DFT results

Q: What does r²SCAN give for a nitrogen vacancy defect in aluminum nitride (charge -1, atom: Al with 3 N at 1.90 to 1.94 Å, 1.9 Å from the defect) (remark: the ground state's spin is unsure; leaves out electrons in basins with no nucleus)?
A: The ground-state partial charge on aluminum from Bader analysis is 1.51 e and the Δq_Bader(Al) relative to the pristine bulk is -0.89 e.

Task: estimate the r2SCAN on r2SCAN+rVV10 geometries result for a surface Al atom (bonded to 11 Al, and to Mo of the adsorbate; 2.3 Å below the adsorbate-free surface's top heavy atom; one of 2 alike) beside the adsorbed product of the step MoO2Cl* → MoO2* + Cl* (earlier: MoO2Cl2 dissociates at its bond to Cl) on bare Al(111) (coverage 0.91 per nm²) (remark: the product may have lower forms).
Answer: Bader effective charge of aluminum in the ground state 0.51 e, Al Bader charge (core-hole state, incl. hole charge) -1.51 e and full span of initial-state Al 2p3/2 XPS shifts within the set of like atoms (highest − lowest) 0.11 eV

Q: What does r2SCAN on r2SCAN+rVV10 geometries give for a surface Al atom (bonded to 3 O, and to F of the adsorbate; 0.7 Å above the adsorbate-free surface's top heavy atom) beside reacted CF2 (split into CF (on Al and O) and F (on Al)) on bare α-Al2O3(0001) (coverage 0.73 per nm²) (remark: other products may be lower)?
A: The Bader effective charge of aluminum in the ground state is 2.50 e and the Al Bader charge (core-hole state, incl. hole charge) is 2.98 e.

Task: estimate the r2SCAN on r2SCAN+rVV10 geometries result for a surface Al atom (bonded to 6 Ni and 4 Al, and to Ga of the adsorbate; 0.1 Å above the adsorbate-free surface's top heavy atom) beside intact adsorbed GaEt3 on bare NiAl(110) surface (surface coverage 1.08 nm⁻²) (remark: at best metastable, as a reacted form is lower).
Answer: Bader effective charge of aluminum in the ground state 1.69 e and Al Bader charge (core-hole state, incl. hole charge) 0.13 e

Q: What does r2SCAN on r2SCAN+rVV10 geometries give for a surface Al atom (bonded to 6 Ru and 2 Al, and to F of the adsorbate; 0.1 Å above the adsorbate-free surface's top heavy atom; one of 2 alike) beside intact adsorbed WF6 on bare RuAl(110) surface (surface coverage 1.00 nm⁻²) (remark: partly dissociated, with a bond stretched by over 18%; at best metastable, as a reacted form is lower)?
A: The Bader effective charge of aluminum in the ground state is 1.96 e and the Al Bader charge (core-hole state, incl. hole charge) is 0.70 e.

Q: What does r2SCAN+rVV10 give for single Al atom on freestanding 1H-WSe2 monolayer with two adjacent Se column vacancies (four Se atoms missing) (adsorbed state, relaxed)?
A: The atoms-in-molecules (AIM) charge on Al is 1.09 e, the site-projected moment of Al (Hirshfeld scheme) is 0.59 μ_B, the total magnetisation is 1 μ_B and the shortest Al-W distance is 2.64 Å.

Q: What does r²SCAN give for aluminum at the carbon position in titanium silicon carbide (No. 194)?
A: The partial charge on aluminum from Bader analysis is -0.24 e, the magnetic moment on the Al atom is 0.0 μ_B, the relaxation volume ΔV_rel is 14.2 Å^3 and the minimum Al-Ti distance is 2.33 Å.

Q: What does r2SCAN on r2SCAN+rVV10 geometries give for an Al atom (bonded to 3 C, and to O of the surface) of intact adsorbed AlMe3 on α-cristobalite SiO2(101) with OSiMe3 and OH coverages of 2.4 and 2.4 nm⁻² (surface coverage 0.61 nm⁻²) (remark: one of several forms of this termination)?
A: The Bader effective charge of aluminum in the ground state is 2.30 e, the Al Bader charge (core-hole state, incl. hole charge) is 2.39 e and the adsorbate Bader electron gain in the core-hole state (overstates charge transfer) is 0.16.

Q: What does r²SCAN give for Al migration by the interstitial mechanism in W2C (P-31m)?
A: The Q_Bader(Al), lowest-energy state is 1.80 e, the local magnetic moment on Al in the most stable configuration is 0.0 μ_B, the relaxation volume in the lowest-energy state is 12.5 Å^3, the shortest Al-C distance in the lowest-energy state is 2.16 Å and the shortest Al-W distance in the lowest-energy state is 2.45 Å.

Q: What does r2SCAN+rVV10 give for single aluminum atom on free-standing graphene with a divacancy whose 4 rim atoms alternate N, O, N, ... (adsorbed state, relaxed)?
A: The atoms-in-molecules (AIM) charge on Al is 1.83 e, the site-projected moment of Al (Hirshfeld scheme) is 0.68 μ_B, the total magnetisation is 1 μ_B, the shortest Al-N distance is 1.94 Å and the shortest Al-O distance is 1.99 Å.

Q: What does r²SCAN give for interstitially incorporated Al in amorphous W4N (largest interstitial voids as initial sites, relaxed, arithmetic mean over sites) (remark: a learned potential made the glass)?
A: The Bader partial charge of aluminum at rest, not at the saddle point is 2.00 e, the Bader volume of Al at rest is 5.1 Å^3, the magnetic moment of Al at its equilibrium site is 0.0 μ_B and the nearest-neighbor distance of Al in the relaxed structure is 1.99 Å.

Q: What does r²SCAN give for Al migration by the vacancy mechanism in TaN (P-6m2) (on Ta's site, paired with a vacancy of Ta) (remark: a structure wasn't relaxed in its final electronic state)?
A: The Bader atomic charge of aluminum in the transition-state configuration is 2.33 e, the m_Al at the TS is 0.07 μ_B, the relaxation volume at the saddle point is -2.4 Å^3, the shortest Al-N interatomic distance at the saddle point is 2.10 Å and the shortest Al-Ta interatomic distance at the saddle point is 2.69 Å.

Q: What does r²SCAN give for aluminum at the nitrogen position in dimolybdenum nitride (No. 141)?
A: The partial charge on aluminum from Bader analysis is 1.18 e, the magnetic moment on the Al atom is 0.0 μ_B, the relaxation volume ΔV_rel is 14.0 Å^3, the minimum Al-Mo distance is 2.30 Å and the minimum Al-N distance is 2.83 Å.

Task: estimate the r²SCAN result for an extra Al atom in amorphous WN (relaxed from the largest voids, mean over sites) (remark: a learned potential made the glass).
Answer: Bader partial charge of aluminum at the transition state of the lowest-activation-energy hop 2.37 e, Al Bader volume in the transition state for the lowest-barrier migration hop 4.5 Å^3, local magnetic moment of Al at the transition state of the lowest-barrier jump 0.0 μ_B and first-neighbor distance of Al at the saddle of the hop with the lowest activation energy 1.84 Å

Q: What does r²SCAN give for an interstitial aluminum atom in divanadium nitride (No. 162)?
A: The partial charge on aluminum from Bader analysis is 0.53 e, the magnetic moment on the Al atom is 0.0 μ_B, the relaxation volume ΔV_rel is 17.3 Å^3 and the minimum Al-V distance is 2.19 Å.

Task: estimate the r2SCAN on r2SCAN+rVV10 geometries result for an Al atom (bonded to 3 C, and to N of the surface) of intact adsorbed AlEt3 on amorphous Si3N4 with 4.3 NH2 and 4.3 NH per nm² (coverage 0.86 per nm²) (remark: one small patch, and a learned potential made the glass; the surface is metastable, as it has a lower form).
Answer: Bader effective charge of aluminum in the ground state 2.29 e, Al Bader charge (core-hole state, incl. hole charge) 2.34 e and adsorbate Bader electron gain in the core-hole state (overstates charge transfer) 0.18

Q: What does r²SCAN give for aluminum at the tungsten position in tungsten mononitride (No. 221)?
A: The partial charge on aluminum from Bader analysis is 2.38 e, the magnetic moment on the Al atom is 0.0 μ_B, the relaxation volume ΔV_rel is -2.7 Å^3 and the minimum Al-N distance is 2.02 Å.

Q: What does r²SCAN give for an Al atom (bonded to 1 O at 1.88 Å, 1 N at 2.00 Å and 3 Ti at 2.81 to 2.98 Å; bonded to the added N; in the electrode's outer plane) at interstitial N (0.4 Å outside the electrode's outer plane) in a stack of metal-insulator-metal stack (monoclinic HfO2(001), Ti3AlC(001) electrodes) (remark: one small model of the interface; the stack's own moments are left out)?
A: The Bader atomic charge Q_B(Al) in the electronic ground state is 0.57 e.

Task: estimate the r2SCAN on r2SCAN+rVV10 geometries result for an Al atom (bonded to 2 C and Cl, and to 3 Ru of the surface) of intact adsorbed AlMe2Cl on bare Ru(0001) (coverage 0.99 per nm²) (remark: at best metastable, as a reacted form is lower).
Answer: Bader effective charge of aluminum in the ground state 2.23 e, Al Bader charge (core-hole state, incl. hole charge) 1.76 e and adsorbate Bader electron gain in the core-hole state (overstates charge transfer) 1.16

Task: estimate the r²SCAN result for an interstitial aluminum atom in molybdenum phosphide (No. 187).
Answer: partial charge on aluminum from Bader analysis 2.12 e, magnetic moment on the Al atom 0.0 μ_B, relaxation volume ΔV_rel 15.7 Å^3, minimum Al-P distance 2.15 Å and minimum Al-Mo distance 2.51 Å

Task: estimate the r²SCAN result for interstitially incorporated Al in amorphous InGaZnO4 (charge state q = +3, arithmetic mean over cells) (remark: a learned potential made the glass).
Answer: Bader charge on the aluminum (Al) atom at the migration transition state 2.57 e, N↑ − N↓ at the saddle point of migration 0 μ_B, nearest-neighbor distance of Al at the transition state of migration 1.75 Å and strain energy of the glass at the transition state of migration 7.52 eV